First-principles data

a calculation of effective masses (r²SCAN on HSE06's structure, without spin-orbit coupling) gives tetragonal barium platinum sulfide BaPt₂S₃ in No. 92 a conduction-band density of states effective mass of 4.26 m0, a hole density-of-states effective mass of 1.10 m0, an average hole effective mass of 1.18 m0, a smallest vertical gap to the next band up among states near the conduction band edge of 0.00 eV, an effective electron mass m_n* in the direction of lowest mass of 0.72 m0 and a largest principal value of the conduction-band effective mass tensor of 1.20 m0.